Calculated properties

Within rev-vdW-DF2, InBN2 in R32 is found to have a density of 4.958 g/cm³, a mean nearest-neighbour (NN) spacing of 1.629 Å, a unit-cell parameter a of 5.126 Å, a cell length c of 20.36 Å and an average In-site bond length (3 nearest neighbors) of 2.054 Å.
NbMoN2 in P-3m1, #164 was studied in r²SCAN, where its density equals 8.659 g/cm³, its mean nearest-neighbour (NN) spacing equals 2.194 Å, its unit-cell parameter a equals 2.888 Å, its cell length c equals 5.757 Å and its average Nb-site bond length (6 nearest neighbors) equals 2.220 Å.